lanthanum-doped wurtzite AlN (25% of cation sites) with dopants filling consecutive basal planes in turn, stress-free, Al36La12N48 cell by DFT-r2SCAN (remark: the cell is held, and may deform if free) → static permittivity perpendicular to c (at fixed strain) 14.36, static permittivity along c (at fixed strain) 13.92
bare Cu(111) slab, surface Cu atom (bonded to 9 Cu, and to Cl of the adsorbate; 0.1 Å above the adsorbate-free surface's top heavy atom; one of 4 alike) beside reacted MoOCl4 (split into Cl3MoO (on Cu) and Cl (on Cu)), coverage 1.14 per nm² by r2SCAN+rVV10 (remark: other products may be lower) → shortest bond length Cu-Cu 2.50 Å, longest bond length Cu-Cu 2.57 Å, bond length Cu-Cl (to the adsorbate) 2.55 Å
IGZO [P2/m], zinc–tin defect pair (ZnGa–SnIn), Ga and Zn ordered in rows, charge 0, on the In site with 6 O at 2.17 to 2.23 Å by DFT-r2SCAN (remark: such values missed their lab check) → initial-state O 1s binding-energy shift from the perfect crystal (one atom 4.0 Å from the defect's centre) -0.58 eV
amorphous In-Ga-Zn-O (In:Ga:Zn = 1:2:1), O atom (bonded to 1 In, 2 Ga and 1 Zn; 2.88 Å from the defect) at an O vacancy (charge +2; the missing O was bonded to 3 Ga; nearest metals Ga at 2.5 Å, Ga at 2.7 Å, Ga at 3.3 Å, Zn at 3.3 Å and Zn at 3.4 Å) by DFT-r2SCAN (remark: not checked against measurements; a learned potential made the glass; includes a lasting rearrangement of the glass; without the cell's charged background, about 0.2 eV higher per unit of positive charge; with the core hole its sign may differ) → initial-state O 1s binding-energy shift (relative to its element's mean in the defect-free film) 0.96 eV, initial-state O 1s binding-energy shift (relative to the same atom without the defect) 0.25 eV
RhAl [Pm-3m], F trapped at a vacancy of Al, F next to 8 Rh and 6 Al by RPBE on rescaled r2SCAN geometries (remark: not checked against measurements) → binding energy of interstitial F to the vacancy (positive if they attract, without zero-point energy) 1.50 eV, binding energy of interstitial F to the vacancy (positive if they attract, with zero-point energy from r2SCAN) 1.54 eV
clean Si(001)-(2×1) surface, band of the symmetric Si-H stretch of SiH2 bonded to Si (one mode per cell) at the reacting site after the step Si2H6(g) → Si2H5* + H* (at the two atoms of one dimer (bare Si and bare Ge)), 2.4 nm² cell by rev-vdW-DF2 (remark: the product may have lower forms) → harmonic wavenumber 2114 cm-1
2H-aluminum nitride, iron at the aluminum position (FeAl), charge +1, 4 unpaired electrons, no free-carrier scattering, 1e20 defects/cm³ by PBEsol (partly with r2SCAN force constants) + T-matrix and Boltzmann transport (remark: the same calculation in r2SCAN missed its lab check on dopants that give free carriers; the defect's scattering is probably a little low; leaves out scattering by the defect's spin or reorientation; the force constants are rough; sensitive to a small gap between the defect's levels) → lattice thermal conductivity at 300 K (perpendicular to c) 123 W/(m K), lattice thermal conductivity at 300 K (along c) 125 W/(m K)
amorphous SiO2 film surface with an areal OH density of 4.1/nm², isopropanol adsorbed, 1.45 nm² cell by r2SCAN+rVV10 (remark: one patch of a glass that a learned potential made; the slab has a lower form) → shortest distance from the molecule's O to the surface's H 1.59 Å, shortest distance from the molecule's H to the surface's O 1.89 Å, net Bader charge of the adsorbed molecule 0.05 e
AlMe2Cl adsorbed on bare C54-TiSi2(001), coverage 0.64 per nm², intact by r2SCAN+rVV10 (remark: not checked against measurements; the thin slab distorts; counts from the monomer, though the vapour can be largely dimers; the surface is metastable, as it has a lower form; at best metastable, as a reacted form is lower in r2SCAN+rVV10) → adsorption energy (negative if bound) -2.20 eV
amorphous In-Zn oxide (In:Zn = 1:1), O atom (bonded to 2 In and 2 Zn; 3.37 Å from the defect) at an O vacancy holding one H (charge +1; as H on metal; the missing O was bonded to 1 In and 3 Zn; nearest metals Zn at 1.9 Å, Zn at 2.0 Å, Zn at 2.1 Å, Zn at 2.7 Å and In at 3.0 Å) by LAK on r2SCAN geometries (remark: such values missed their lab check; a learned potential made the glass; includes a lasting rearrangement of the glass; the sign means little, as η is near 1) → quadrupole coupling C_Q of ¹⁷O -0.93 MHz
gaseous GaH2(OSiMe3), name: dihydrido(trimethylsiloxo)gallium by binary-encounter-Bethe (BEB) theory on Hartree-Fock orbitals with an ωB97M-V threshold (remark: not checked against measurements) → peak total electron-impact ionization cross section 16.9 Å², electron energy at the peak of the ionization cross section 75 eV
SiCl adsorption on Ni-terminated δ-Ni2Si(100), axes ordered b < a < c by rev-vdW-DF2 → shortest bond from adsorbate Si to surface Ni 2.35 Å, shortest bond from adsorbate Si to surface Si 2.44 Å, Si-Cl bond length within the adsorbate 2.08 Å